| formula | system | theory | remark | result |
|---|---|---|---|---|
| Si(111) with a single hydrogen atom chemisorbed on each first-layer silicon atom | etch step (*Si)3SiH + CF3(g) → (*Si)3Si• + CHF3(g) (CF3• taking H), 1.15 nm² cell | HSE06-D3(BJ)//r2SCAN+rVV10 | not checked against measurements | adsorption energy before reaction (negative if bound) -0.15 eV; reaction energy (from the separated reactants to the separated products) -1.25 eV; reaction energy (from the separated reactants to the adsorbed products, before desorption) -1.41 eV; desorption energy of the gaseous product 0.15 eV |
| α-cristobalite SiO2(101) with 4.9 single silanols per nm² | etch step (*CH2)(*O)2SiF + HCl(g) → (*O)2SiClF + *CH3 (HCl breaking the Si-C back bond; CH2 in place of one of the site's O neighbours), 1.63 nm² cell | ωB97M-V//r2SCAN+rVV10 | not checked against measurements | adsorption energy before reaction (negative if bound) -0.43 eV; reaction energy (from the separated reactants to the product) 0.22 eV |
| Ge(111), with one H on each top Ge atom | etch step (*Ge)SiH2F + H2O(g) → *GeH + SiH2F(OH)(g) (H2O breaking the last Si-Ge back bond), 1.25 nm² cell | HSE06-D3(BJ)//r2SCAN+rVV10 with a CCSD(T) cluster correction | not checked against measurements | adsorption energy before reaction (negative if bound) -0.23 eV; reaction energy (from the separated reactants to the separated products) -0.71 eV; reaction energy (from the separated reactants to the adsorbed products, before desorption) -0.95 eV; desorption energy of the gaseous product 0.24 eV |
| F/Si0.5Ge0.5(100)-(2×1) at a coverage of one F on each dimer atom | etch step (*GeF)(*Si)2SiF + HF(g) → (*Si)2SiF2 + *GeHF (HF breaking the Si-Ge dimer bond), at the Si that starts bonded to F at 1.60, Si at 2.35, Si at 2.36 and Ge at 2.47 Å, whose 2.47 Å bond breaks, 1.22 nm² cell | r2SCAN+rVV10 | not checked against measurements; one random arrangement of the alloy | adsorption energy before reaction (negative if bound) -0.51 eV; reaction energy (from the separated reactants to the product) -1.77 eV |
| β-ZrF4 (-111) surface | ligand transfer F* + Si(CH3)4 → CH3* + SiF(CH3)3, which hands CH3 to a top Zr atom (originally bonded to 6 F), 1.80 nm² cell | RPBE//r2SCAN+rVV10 | not checked against measurements | adsorption energy before reaction (negative if bound) 0.37 eV; reaction energy (from the separated reactants to the separated products) 0.95 eV; reaction energy (from the separated reactants to the adsorbed products, before desorption) 1.05 eV; desorption energy of the gaseous product -0.10 eV |
| fluorinated α-Al2O3(0001), θ(F) = 15.3 nm⁻² | ligand transfer F* + BCl3 → Cl* + BFCl2, which hands Cl to a top Al atom (originally bonded to 3 O and 3 F; already with 2 Cl in place of as many F), 1.37 nm² cell | RPBE//r2SCAN+rVV10 | not checked against measurements | adsorption energy before reaction (negative if bound) 0.20 eV |